Simulation summary

[harmonic transition-state theory on rev-vdW-DF2] reaction Ru(dmbd)(CO)3* → Ru(dmbd)(CO)2* + CO* on Al-terminated RuAl(100) precovered with 4.3 C2H5 per nm², 1.61 nm² cell, dmbd: 2,3-dimethylbutadiene (remark: this method missed its lab check on clean surfaces' barriers; the saddle has no imaginary mode on a rigid slab; may be too fast, as any rise to the separated fragments isn't counted): lg(k_fwd/s⁻¹) at 200 °C = -1.3, lg(k_fwd/s⁻¹) at 300 °C = 0.6, lg(k_fwd/s⁻¹) at 400 °C = 1.9, decadic logarithm of the reactive sticking coefficient at 300 °C in the absence of blocking by the layer = -12.9
[harmonic transition-state theory on optB88-vdW//rev-vdW-DF2] reaction Ru(CH2CHCHCH2)(PhEt)* + O* → Ru(CH2CHCHCH2)* + cyclo[C(CH2CH3)(O)CHCHCHCHCH]* on Ru(0001) precovered with 7.5 O per nm², 1.59 nm² cell, PhEt: ethylbenzene (remark: the same calculation in rev-vdW-DF2 missed its lab check on clean surfaces' barriers; an adsorbate's ring lies on the surface, and has nearly left its metal; an adsorbed state may be short-lived; the barrier may be far too high, as the path may not begin at the reactant's lowest pose; the barrier may be too low, as DFT didn't follow the whole path; DFT didn't follow the whole path; may be too fast, as any rise to the separated fragments isn't counted): base-10 logarithm of the per-site forward rate constant in s⁻¹ at 200 °C and unit coverages = -3.8, base-10 logarithm of the per-site forward rate constant in s⁻¹ at 300 °C and unit coverages = -0.9, base-10 logarithm of the per-site forward rate constant in s⁻¹ at 400 °C and unit coverages = 1.1
[harmonic transition-state theory on rev-vdW-DF2] breakdown of CHCHCC already adsorbed on Co/Si-terminated CoSi₂(110) into C₂H₂* and C2* (remark: this method missed its lab check on barriers): lg(k_fwd/s⁻¹) at 200 °C = 1.5, lg(k_fwd/s⁻¹) at 300 °C = 3.6, lg(k_fwd/s⁻¹) at 400 °C = 5.1, log10 of the reverse rate constant in s⁻¹ at 300 °C, per site at unit coverages = 4.9
[harmonic transition-state theory on optB88-vdW//rev-vdW-DF2] CHCO* → CHC* + O* on Ir(100) (remark: the same calculation in rev-vdW-DF2 missed its lab check on barriers): lg(k_fwd/s⁻¹) at 200 °C = -3.6, lg(k_fwd/s⁻¹) at 300 °C = -0.8, lg(k_fwd/s⁻¹) at 400 °C = 1.2, log10 of the reverse rate constant in s⁻¹ at 300 °C, per site at unit coverages = -0.5
[harmonic transition-state theory on RPBE//rev-vdW-DF2] reaction Ni(acac)2* → Ni(acac)* + acac* on Ni/Si-terminated NiSi(111) precovered with 2.6 N(CH3)2 per nm², 1.54 nm² cell, acac: acetylacetonate (remark: the layer rearranges into a higher form than its reference, and a lower one may exist; an adsorbed state may be short-lived; a lower path may have been missed; may be too fast, as any rise to the separated fragments isn't counted; DFT didn't follow the whole path; the reactant is unbound in this method, so this means little): lg(k_fwd/s⁻¹) at 200 °C = 13.0, lg(k_fwd/s⁻¹) at 300 °C = 13.1, lg(k_fwd/s⁻¹) at 400 °C = 13.1
[harmonic transition-state theory on r2SCAN+rVV10//rev-vdW-DF2] CH₂(ads) → CH(ads) + H(ads) on TaSi₂(101̄2) (Si termination, Si precoverage 15.7 nm⁻²), simulation cell of 1.53 nm² in the surface plane (remark: the same calculation in rev-vdW-DF2 missed its lab check on clean surfaces' barriers; the layer has a lower arrangement that the search missed; the barrier may be too high, as the path starts above the reactants' lowest state; the surface itself rearranges; the layer is metastable; only an estimate, as no saddle converged): lg(k_fwd/s⁻¹) at 200 °C = -5.3, lg(k_fwd/s⁻¹) at 300 °C = -2.1, lg(k_fwd/s⁻¹) at 400 °C = 0.2
[harmonic transition-state theory on RPBE//rev-vdW-DF2] surface reaction Rh(CH₂CHCH₂)(CO)₂* → Rh(CH₂CHCH₂)(CO)* + CO* on the (011) face of MnP-type RhSi (lattice axes ordered b < a < c) with Si termination and 12.6 preadsorbed Si per nm², simulation cell of 1.58 nm² in the surface plane (remark: an adsorbed state may be short-lived; the barrier may be too high, as the path starts above the reactants' lowest state; the search may have missed a lower arrangement of the layer; may be too fast, as any rise to the separated fragments isn't counted): lg(k_fwd/s⁻¹) at 200 °C = -0.5, lg(k_fwd/s⁻¹) at 300 °C = 1.7, lg(k_fwd/s⁻¹) at 400 °C = 3.2
[harmonic transition-state theory on rev-vdW-DF2] reaction Mo(CH2CHCH2)Cp(CO)2* → Mo(CH2CCH2)Cp(CO)2* + H* on Mo(321) precovered with 10.8 H per nm², simulation cell of 1.67 nm² in the surface plane (remark: this method missed its lab check on clean surfaces' barriers; an adsorbate's ring lies on the surface, and has nearly left its metal; the barrier may be too low, as DFT didn't follow the whole path; may be too fast, as any rise to the separated fragments isn't counted): lg(k_fwd/s⁻¹) at 200 °C = 11.8, lg(k_fwd/s⁻¹) at 300 °C = 12.1, lg(k_fwd/s⁻¹) at 400 °C = 12.4